DFT results

Calculations on an O atom (neighbours Zn at 1.90 Å (which has 3 O), Zn at 2.00 Å (4 O), In at 2.17 Å (5 O); 2.03 Å from the defect) at an O vacancy (charge +2; the missing O was bonded to 1 In and 3 Zn; nearest metals Zn at 2.2 Å, In at 2.2 Å, Zn at 2.4 Å, Zn at 2.5 Å and Zn at 3.3 Å) in am-InGaZnO4 with LAK on r2SCAN geometries (remark: such values missed their lab check; a learned potential made the glass) yield a quadrupole coupling C_Q of ¹⁷O of 2.11 MHz and a field-gradient asymmetry η of 0.71.